Formula; Case; Method; Remark; Result
a-HfO₂ (6.7 F/nm²); "surface Hf atom (bonded to 7 O, and to Cl of the adsorbate; 3.8 Å below the adsorbate-free surface's top heavy atom) beside intact adsorbed BCl3, surface concentration Γ = 0.84 nm⁻²"; HSE06 ΔSCF on r2SCAN+rVV10 geometries; "its lab check passed, but had no case like this; one small patch, and a learned potential made the glass; the surface is metastable, as it has a lower form; less sure for a transition metal in a compound"; core-level Hf 4f7/2 binding-energy shift (relative to the substrate's own line) 0.71 eV
α-cristobalite SiO₂ (101) with a trimethylsiloxy grafting density of 2.4 nm⁻² and a surface OH density of 2.4 nm⁻²; "O atom (in a molecule with no bond to the surface; bonded to H and O; donating an H bond to O; one of 2 alike) of intact adsorbed H2O2, surface concentration Γ = 0.61 nm⁻²"; r2SCAN+rVV10; "one of several forms of this termination; at best metastable, as a reacted form is lower"; "bond length O-H 0.98 Å; bond length O-O 1.44 Å; hydrogen-bond length from H to its acceptor (donated to O) 1.81 Å; height above the adsorbate-free surface's top heavy atom -1.2 Å"